Computed values

Q: What does r²SCAN give for SrHfTeO6 (P-31c)?
A: The largest phonon frequency in the Brillouin zone is 714 cm-1, the maximum longitudinal phonon frequency at the Gamma point is 714 cm-1, the arithmetic mean of the phonon frequencies is 363 cm-1, the Debye temperature θD from the average phonon frequency is 697 K, the largest gap in the phonon spectrum is 76 cm-1 and the zero-point energy is 67.6 meV per atom.

Task: estimate the r²SCAN result for Nb3Au2 (I4/mmm).
Answer: largest phonon frequency in the Brillouin zone 248 cm-1, arithmetic mean of the phonon frequencies 143 cm-1, Debye temperature θD from the average phonon frequency 273 K, largest gap in the phonon spectrum 0 cm-1, zero-point energy 26.5 meV per atom and constant-volume specific heat (Cv, 298 K) 0.177 J/g·K

Task: estimate the r²SCAN result for MgBeSn2P4 (I-4).
Answer: largest phonon frequency in the Brillouin zone 532 cm-1, maximum longitudinal phonon frequency at the Gamma point 532 cm-1, arithmetic mean of the phonon frequencies 265 cm-1, Debye temperature θD from the average phonon frequency 508 K, largest gap in the phonon spectrum 76 cm-1 and zero-point energy 49.2 meV per atom

Task: estimate the r2SCAN+rVV10 result for C8H10N4NiO6S2 (P-1).
Answer: largest phonon frequency in the Brillouin zone 3553 cm-1, maximum longitudinal phonon frequency at the Gamma point 3553 cm-1, arithmetic mean of the phonon frequencies 996 cm-1, Debye temperature θD from the average phonon frequency 1910 K, largest gap in the phonon spectrum 1251 cm-1 and zero-point energy 185.2 meV per atom

Task: estimate the r2SCAN+rVV10 result for CaI2 (P-3m1).
Answer: largest phonon frequency in the Brillouin zone 229 cm-1, maximum longitudinal phonon frequency at the Gamma point 229 cm-1, arithmetic mean of the phonon frequencies 103 cm-1, Debye temperature θD from the average phonon frequency 198 K, largest gap in the phonon spectrum 59 cm-1 and zero-point energy 19.2 meV per atom

Q: What does r2SCAN+U+rVV10 give for CaPbMnCl6 (P-31c)?
A: The largest phonon frequency in the Brillouin zone is 296 cm-1, the arithmetic mean of the phonon frequencies is 142 cm-1, the Debye temperature θD from the average phonon frequency is 273 K, the largest gap in the phonon spectrum is 0 cm-1, the zero-point energy is 26.4 meV per atom and the constant-volume specific heat (Cv, 298 K) is 0.415 J/g·K.

Q: What does r2SCAN+rVV10 give for FeCH3PO3·H2O (P21)?
A: The largest phonon frequency in the Brillouin zone is 3673 cm-1, the maximum longitudinal phonon frequency at the Gamma point is 3673 cm-1, the arithmetic mean of the phonon frequencies is 955 cm-1, the Debye temperature θD from the average phonon frequency is 1833 K, the largest gap in the phonon spectrum is 1439 cm-1 and the zero-point energy is 177.7 meV per atom.

Q: What does r²SCAN give for Sr2PbZrO6 (P21/c)?
A: The largest phonon frequency in the Brillouin zone is 713 cm-1, the arithmetic mean of the phonon frequencies is 284 cm-1, the Debye temperature θD from the average phonon frequency is 545 K, the largest gap in the phonon spectrum is 101 cm-1, the zero-point energy is 52.8 meV per atom and the constant-volume specific heat (Cv, 298 K) is 0.365 J/g·K.

Task: estimate the r²SCAN result for CaHgO2 (R-3m).
Answer: largest phonon frequency in the Brillouin zone 736 cm-1, maximum longitudinal phonon frequency at the Gamma point 736 cm-1, arithmetic mean of the phonon frequencies 279 cm-1, Debye temperature θD from the average phonon frequency 535 K, largest gap in the phonon spectrum 192 cm-1 and zero-point energy 51.9 meV per atom

Task: estimate the r²SCAN result for Ta2Ir2InSb (I-42d).
Answer: largest phonon frequency in the Brillouin zone 228 cm-1, maximum longitudinal phonon frequency at the Gamma point 228 cm-1, arithmetic mean of the phonon frequencies 151 cm-1, Debye temperature θD from the average phonon frequency 290 K, largest gap in the phonon spectrum 7 cm-1 and zero-point energy 28.2 meV per atom

Task: estimate the r²SCAN result for BaI2·2H2O (C2/c).
Answer: largest phonon frequency in the Brillouin zone 3584 cm-1, maximum longitudinal phonon frequency at the Gamma point 3584 cm-1, arithmetic mean of the phonon frequencies 829 cm-1, Debye temperature θD from the average phonon frequency 1590 K, largest gap in the phonon spectrum 1879 cm-1 and zero-point energy 154.1 meV per atom

Q: What does r²SCAN give for La(SeO3)F (P21/m)?
A: The largest phonon frequency in the Brillouin zone is 879 cm-1, the maximum longitudinal phonon frequency at the Gamma point is 879 cm-1, the arithmetic mean of the phonon frequencies is 297 cm-1, the Debye temperature θD from the average phonon frequency is 569 K, the largest gap in the phonon spectrum is 135 cm-1 and the zero-point energy is 55.2 meV per atom.

Task: estimate the r²SCAN result for V2Cr2C3 (C2/m).
Answer: largest phonon frequency in the Brillouin zone 745 cm-1, arithmetic mean of the phonon frequencies 424 cm-1, Debye temperature θD from the average phonon frequency 813 K, largest gap in the phonon spectrum 180 cm-1, zero-point energy 78.8 meV per atom and constant-volume specific heat (Cv, 298 K) 0.507 J/g·K

Task: estimate the r²SCAN result for mu-Nb6Co7 (R-3m).
Answer: largest phonon frequency in the Brillouin zone 321 cm-1, arithmetic mean of the phonon frequencies 183 cm-1, Debye temperature θD from the average phonon frequency 350 K, largest gap in the phonon spectrum 0 cm-1, zero-point energy 34.0 meV per atom and constant-volume specific heat (Cv, 298 K) 0.312 J/g·K

Task: estimate the r²SCAN result for BaIrTeO6 (P312).
Answer: largest phonon frequency in the Brillouin zone 692 cm-1, arithmetic mean of the phonon frequencies 356 cm-1, Debye temperature θD from the average phonon frequency 683 K, largest gap in the phonon spectrum 87 cm-1, zero-point energy 66.2 meV per atom and constant-volume specific heat (Cv, 298 K) 0.308 J/g·K

Task: estimate the r2SCAN+rVV10 result for In2(C2O4)(SeO3)2·4H2O (P-1).
Answer: largest phonon frequency in the Brillouin zone 3723 cm-1, maximum longitudinal phonon frequency at the Gamma point 3723 cm-1, arithmetic mean of the phonon frequencies 796 cm-1, Debye temperature θD from the average phonon frequency 1526 K, largest gap in the phonon spectrum 1298 cm-1 and zero-point energy 148.0 meV per atom